DFT results

Q: What does r2SCAN-D4/SMD//B3LYP-D4 give for the aqueous cleavage of the Si-O bond of Si(CH2CH2CF3)(CH3)2-OSiH3 (a cluster model of a silylated oxide or low-k film) by water (helped by H3PO4) (3 further explicit waters, etchant at 1 mol/L, direct path with no adduct) (remark: this method missed its lab check; the change with temperature is unreliable)?
A: The log10 of the Eyring rate constant per bond (s⁻¹) at 80 °C and 1 M etchant is -4.4 and the log10 of the Eyring rate constant per bond (s⁻¹) at 160 °C and 1 M etchant is -3.3.

Q: What does r2SCAN+rVV10 on rescaled PBEsol geometries give for the (7 -1 1) surface of Ni [Fm-3m] (unreconstructed, vicinal to (100)) (remark: not checked against measurements)?
A: The surface energy per unit area is 2.93 J/m^2.